When a (100)-oriented surface of BaLa2In2O7 (P4_2/mnm) (outermost layer half a layer of O, subsurface 2 O) is calculated with r²SCAN, the average surface formation energy is 1.14 J m-2, the energy of the lowest unoccupied surface state below the CBM is 0.57 eV and the mean surface stress (f_xx + f_yy)/2 (tension positive) is 0.4 N/m. When electron self-trapping in MgCd4S5 (I-4) is calculated with r2SCAN+rVV10 (remark: no self-trapped carrier was found), the energy gain upon self-trapping is 0.00 eV. We ran r2SCAN with HSE06 band edges on a V_{Mg} center in collinsite (Ca2Mg(PO4)2·2H2O) (remark: further charges may be stable) and found that its luminescence band width at 300 K for capture of an electron by the defect with charge -1 is 1.11 eV. When Mg on Na's site in CsNaTiO3 (Cmcm) is calculated with r2SCAN with HSE06 band edges (remark: further charges may be stable), the no. of unpaired electrons for defect charge +1 is 0.00 and the no. of unpaired electrons for defect charge 0 is 1. When HfTi3Se (Pnma) is calculated with r²SCAN, the average volume per atom is 17.6 Å3/atom. We ran r²SCAN on a (001)-oriented surface of La2Mg4PtAg (Amm2) (outermost layer La, subsurface 2 Mg and Ag) and found that its work function φ is 2.69 eV. We ran r²SCAN on the dilute limit of Sb doping in L12 Mn3Ge (Pm-3m) (remark: it replaces Ge) and found that its enthalpy of dissolution per solute atom at saturation is 0.41 eV and its relaxation volume ΔV_rel is 9.8 Å³ per solute atom. When a (010)-oriented surface of Ba2Cu2FeF12 (P-1) (outermost layer half a layer of F, subsurface half a layer of F, half a layer of Fe, half a layer of F, half a layer of F and F) is calculated with r²SCAN, the work function φ is 7.13 eV. When a neutral V_{Bi} center in Ca2Bi2O5 (P2_1/c) (Bi-rich regime) is calculated with r²SCAN, the defect formation energy without geometry optimisation is 6.93 eV and the net moment change is 1 Bohr magnetons. When Zr migration by the interstitial mechanism in Si (diamond-cubic, charge +1, unpaired electrons: 3) is calculated with RPA+ on HSE06's orbitals (remark: If the spin changes on the way, to 1 unpaired electrons, the barrier in r2SCAN could be as low as 2.15 eV; If the spin changes on the way, to 1 unpaired electrons, the barrier in HSE06 could be as low as 2.20 eV; HSE06's own value at that k-point differs by 0.31 eV from that with the cell's usual sampling, so the defect's levels disperse or its state differs; The program warned of gap_may_close), the migration energy E_m for 3D transport is 2.66 eV. We ran r²SCAN on a (001)-oriented surface of Ba2MoO5 (P1) (outermost layer O, subsurface Ba, O and Ba, from the bulk band edges) and found that its valence band maximum below the vacuum level is 5.01 eV. We ran r2SCAN with HSE06 band edges on S on N's site in β-Ge3N4 (P63/m) (site 6h at 0.33 0.3 0.25) (remark: further charges may be stable) and found that its PL FWHM (300 K, hole capture, initial charge 0) is 0.77 eV. We ran r2SCAN with HSE06 band edges on W vacancy in Ca3WO6 (R-3) (site 3a at 0 0 0) (remark: further charges may be stable) and found that its (0/−1) level relative to the valence band maximum is 2.31 eV, its (0/−1) level's depth below the conduction band minimum is 2.57 eV, its (−1/−2) level relative to the valence band maximum is 2.60 eV, its (−1/−2) level's depth below the conduction band minimum is 2.28 eV, its (−2/−4) level relative to the valence band maximum is 3.09 eV and its (−2/−4) level's depth below the conduction band minimum is 1.78 eV. We ran r2SCAN+rVV10 on a (110)-oriented surface of zincblende HgSe (outermost layer HgSe, subsurface HgSe) and found that its surface energy is 0.30 J m-2. We ran r2SCAN+rVV10 with HSE06 band edges on Cl on As's site in Ca3AsCl3 (Pm-3m) (in the growth that favours it most) (remark: further charges may be stable) and found that its formation energy in the +2 charge state with the Fermi level at the valence band maximum is -2.70 eV and its formation energy in the +1 charge state with the Fermi level at the valence band maximum is -0.30 eV. We ran r²SCAN on the (10-13) surface of Sr3(BO3)As (P63/mmc) (ending in half a plane of As over SrO3, from the bulk band edges) and found that its electron affinity is 1.55 eV.